Relaxed structures from a DFT study of CCHCHC adsorbed on Pt(111)

They can include metastable forms and reference structures, such as a clean host or a free molecule. Learned potentials proposed many of the starting structures, and made any amorphous part.

A slab (C4H2Pt76), relaxed in rev-vdW-DF2 with the first 38 atoms held:
82
Lattice="12.1874 0 0 -6.0937 10.5546 0 0 0 22.5" pbc="T T F"
Pt 0 0 6
Pt 4.811 0.555 6
Pt 9.622 1.111 6
Pt 2.245 1.667 6
Pt 7.056 2.222 6
Pt -0.321 2.777 6
Pt 4.49 3.333 6
Pt 9.301 3.889 6
Pt 1.924 4.444 6
Pt 6.735 5 6
Pt -0.641 5.555 6
Pt 4.169 6.111 6
Pt -3.207 6.666 6
Pt 1.604 7.222 6
Pt 6.414 7.777 6
Pt -0.962 8.333 6
Pt 3.849 8.888 6
Pt -3.528 9.444 6
Pt 1.283 9.999 6
Pt 3.207 0.37 8.283
Pt 8.018 0.926 8.283
Pt 0.641 1.481 8.283
Pt 5.452 2.037 8.283
Pt 10.263 2.592 8.283
Pt 2.886 3.148 8.283
Pt 7.697 3.703 8.283
Pt 0.321 4.259 8.283
Pt 5.132 4.814 8.283
Pt -2.245 5.37 8.283
Pt 2.566 5.925 8.283
Pt 7.377 6.481 8.283
Pt 0 7.036 8.283
Pt 4.811 7.592 8.283
Pt -2.566 8.147 8.283
Pt 2.245 8.703 8.283
Pt -5.132 9.258 8.283
Pt -0.321 9.814 8.283
Pt 4.49 10.369 8.283
Pt 1.607 0.211 10.54
Pt 6.397 0.745 10.526
Pt 11.223 1.305 10.526
Pt 8.653 2.417 10.532
Pt 1.289 2.987 10.535
Pt -1.282 4.09 10.528
Pt 0.947 5.755 10.54
Pt 0.609 8.515 10.526
Pt -1.948 9.653 10.54
Pt 2.875 10.186 10.518
Pt 3.858 1.91 10.589
Pt 6.087 3.522 10.553
Pt 3.547 4.648 10.586
Pt 8.341 5.196 10.551
Pt 5.782 6.29 10.573
Pt -1.662 6.862 10.585
Pt 3.209 7.394 10.586
Pt -4.189 7.962 10.59
Pt 5.462 9.065 10.585
Pt -0.028 0.112 12.836
Pt 4.783 0.575 12.842
Pt 9.616 1.153 12.833
Pt 2.223 1.717 12.847
Pt 7.068 2.149 12.816
Pt -0.307 2.828 12.831
Pt 9.376 3.862 12.82
Pt 1.89 4.497 12.828
Pt 6.841 4.87 12.812
Pt -0.653 5.591 12.846
Pt 1.513 7.291 12.845
Pt -1.007 8.37 12.845
Pt 3.746 9.028 12.846
Pt -3.557 9.514 12.832
Pt 1.228 10.012 12.824
Pt 4.054 6.305 12.932
Pt 6.266 7.951 12.933
Pt 4.435 3.298 13.043
Pt -3.154 6.723 13.041
C 5.185 4.868 13.963
C 7.314 6.457 13.963
C 5.109 5.953 14.893
C 6.296 6.838 14.895
H 4.398 5.985 15.723
H 6.469 7.527 15.725

A slab (C4H2Pt76), relaxed in rev-vdW-DF2 with the first 38 atoms held:
82
Lattice="12.1874 0 0 -6.0937 10.5546 0 0 0 22.5" pbc="T T F"
Pt 0 0 6
Pt 4.811 0.555 6
Pt 9.622 1.111 6
Pt 2.245 1.667 6
Pt 7.056 2.222 6
Pt -0.321 2.777 6
Pt 4.49 3.333 6
Pt 9.301 3.889 6
Pt 1.924 4.444 6
Pt 6.735 5 6
Pt -0.641 5.555 6
Pt 4.169 6.111 6
Pt -3.207 6.666 6
Pt 1.604 7.222 6
Pt 6.414 7.777 6
Pt -0.962 8.333 6
Pt 3.849 8.888 6
Pt -3.528 9.444 6
Pt 1.283 9.999 6
Pt 3.207 0.37 8.283
Pt 8.018 0.926 8.283
Pt 0.641 1.481 8.283
Pt 5.452 2.037 8.283
Pt 10.263 2.592 8.283
Pt 2.886 3.148 8.283
Pt 7.697 3.703 8.283
Pt 0.321 4.259 8.283
Pt 5.132 4.814 8.283
Pt -2.245 5.37 8.283
Pt 2.566 5.925 8.283
Pt 7.377 6.481 8.283
Pt 0 7.036 8.283
Pt 4.811 7.592 8.283
Pt -2.566 8.147 8.283
Pt 2.245 8.703 8.283
Pt -5.132 9.258 8.283
Pt -0.321 9.814 8.283
Pt 4.49 10.369 8.283
Pt 1.591 0.17 10.531
Pt 6.392 0.728 10.534
Pt 3.824 1.823 10.54
Pt 6.073 3.505 10.531
Pt 3.52 4.619 10.522
Pt 0.963 5.738 10.545
Pt 5.759 6.299 10.531
Pt 3.2 7.419 10.519
Pt 5.444 9.092 10.532
Pt 2.865 10.202 10.53
Pt 11.219 1.328 10.581
Pt 8.644 2.433 10.58
Pt 1.249 2.952 10.575
Pt -1.288 4.074 10.574
Pt 8.326 5.176 10.552
Pt -1.61 6.84 10.571
Pt -4.178 7.927 10.581
Pt 0.605 8.51 10.573
Pt -1.932 9.584 10.579
Pt 4.766 0.531 12.843
Pt 9.574 1.08 12.841
Pt 2.216 1.657 12.848
Pt 6.966 2.176 12.837
Pt 4.463 3.297 12.825
Pt 2.012 4.42 12.826
Pt 6.614 4.986 12.819
Pt -0.459 5.577 12.842
Pt 4.148 6.121 12.828
Pt 1.684 7.264 12.82
Pt 6.324 7.805 12.84
Pt 3.832 8.923 12.824
Pt -3.599 9.481 12.845
Pt 1.248 9.994 12.842
Pt 12.151 0.009 12.856
Pt 9.141 3.84 12.91
Pt -3.374 6.676 12.905
Pt -0.326 2.728 13.071
Pt -0.995 8.383 13.068
C -1.305 4.159 13.997
C -1.607 6.762 13.998
C -2.3 4.622 14.919
C -2.471 6.083 14.917
H 9.494 4.011 15.735
H -2.998 6.588 15.73

A slab (C4H2Pt76), relaxed in rev-vdW-DF2 with the first 38 atoms held:
82
Lattice="12.1874 0 0 -6.0937 10.5546 0 0 0 22.5" pbc="T T F"
Pt 0 0 6
Pt 4.811 0.555 6
Pt 9.622 1.111 6
Pt 2.245 1.667 6
Pt 7.056 2.222 6
Pt -0.321 2.777 6
Pt 4.49 3.333 6
Pt 9.301 3.889 6
Pt 1.924 4.444 6
Pt 6.735 5 6
Pt -0.641 5.555 6
Pt 4.169 6.111 6
Pt -3.207 6.666 6
Pt 1.604 7.222 6
Pt 6.414 7.777 6
Pt -0.962 8.333 6
Pt 3.849 8.888 6
Pt -3.528 9.444 6
Pt 1.283 9.999 6
Pt 3.207 0.37 8.283
Pt 8.018 0.926 8.283
Pt 0.641 1.481 8.283
Pt 5.452 2.037 8.283
Pt 10.263 2.592 8.283
Pt 2.886 3.148 8.283
Pt 7.697 3.703 8.283
Pt 0.321 4.259 8.283
Pt 5.132 4.814 8.283
Pt -2.245 5.37 8.283
Pt 2.566 5.925 8.283
Pt 7.377 6.481 8.283
Pt 0 7.036 8.283
Pt 4.811 7.592 8.283
Pt -2.566 8.147 8.283
Pt 2.245 8.703 8.283
Pt -5.132 9.258 8.283
Pt -0.321 9.814 8.283
Pt 4.49 10.369 8.283
Pt 6.413 0.741 10.533
Pt 8.642 2.407 10.541
Pt 8.321 5.168 10.535
Pt 5.771 6.316 10.543
Pt -1.597 6.831 10.523
Pt 3.226 7.423 10.544
Pt -4.168 7.957 10.53
Pt 0.65 8.507 10.532
Pt -1.922 9.624 10.532
Pt 2.893 10.191 10.538
Pt 1.602 0.189 10.556
Pt 11.237 1.293 10.58
Pt 3.849 1.86 10.555
Pt 1.279 2.972 10.551
Pt 6.04 3.518 10.589
Pt -1.278 4.045 10.569
Pt 3.532 4.628 10.58
Pt 0.983 5.72 10.569
Pt 5.477 9.124 10.596
Pt 4.852 0.516 12.819
Pt 9.567 1.122 12.835
Pt 2.296 1.612 12.807
Pt 7.035 2.24 12.847
Pt 9.268 3.909 12.841
Pt 6.722 5.013 12.845
Pt -0.659 5.582 12.836
Pt 4.194 6.18 12.842
Pt -3.205 6.658 12.821
Pt 1.606 7.261 12.833
Pt 6.428 7.797 12.844
Pt -0.949 8.32 12.827
Pt -3.496 9.392 12.813
Pt 1.286 10.007 12.829
Pt -0.397 2.827 12.932
Pt 1.914 4.538 12.928
Pt 3.851 8.926 12.852
Pt 4.535 3.36 13.085
Pt 6.072 10.528 13.091
C 0.696 1.549 14.081
C 2.821 3.128 14.081
C 1.07 2.103 15.365
C 2.182 2.93 15.365
H 0.461 1.938 16.258
H 2.515 3.467 16.257
